Computed values

K<sub>2</sub>Li<sub>2</sub>TeSe [Pmc2<sub>1</sub>] was studied in WC (remark: doubtful: it includes the strain energy of another functional's geometry), where its heat of formation equals -1.10 eV/atom.
Within rSCAN, KRbSe [F-43m] is found to have a heat of formation of -1.23 eV/atom.
Within SevenNet-l3i5 (machine-learned potential), WCu<sub>4</sub>Al<sub>3</sub> [I4/mmm] is found to have a heat of formation of -0.06 eV/atom.
Ti4TaRh3 [P4/mmm] was studied in DFT-r2SCAN, where its heat of formation equals -0.63 eV/atom.
Within DFT (LDA), SrCaSi<sub>4</sub> [I-4m2] is found to have a heat of formation of -0.44 eV/atom.
Within r²SCAN+D3(BJ), ScGaTe<sub>3</sub> [Cmc2<sub>1</sub>] is found to have a heat of formation of -0.91 eV/atom.
Within vdW-DF2, V<sub>2</sub>Pd<sub>5</sub>Rh [I4/mmm] is found to have a heat of formation of -0.17 eV/atom.
Zr<sub>3</sub>STe<sub>3</sub>Se<sub>2</sub> [P1] was studied in HSE06+D3(BJ), where its heat of formation equals -1.33 eV/atom.
Sr<sub>6</sub>Si<sub>2</sub>N [Fm-3m] was studied in r²SCAN-L, where its heat of formation equals -0.40 eV/atom.
Within SevenNet-0 (machine-learned potential), BaPbBiTaO<sub>6</sub> [Cm] is found to have a heat of formation of -2.19 eV/atom.
Within MS-PBEl, MgCrCl6 [R-3] (remark: doubtful: it includes the strain energy of another functional's geometry) is found to have a heat of formation of -1.10 eV/atom.
HfCuGaAl [Pmmm] was studied in DFT (LDA), where its heat of formation equals -0.41 eV/atom.
Within DFT-PBEsol, BaPb3Te4 [Cmmm] is found to have a heat of formation of -0.70 eV/atom.
Within rVV10, Tl<sub>3</sub>VSe<sub>4</sub> [I-43m] is found to have a heat of formation of -0.53 eV/atom.
Within DFT-r2SCAN, In<sub>3</sub>AlP<sub>2</sub>As<sub>2</sub> [R3m] is found to have a heat of formation of -0.44 eV/atom.
WNb<sub>2</sub>Mo<sub>3</sub> [Amm2] was studied in PET-MAD-S 1.6 (machine-learned potential), where its heat of formation equals -0.05 eV/atom.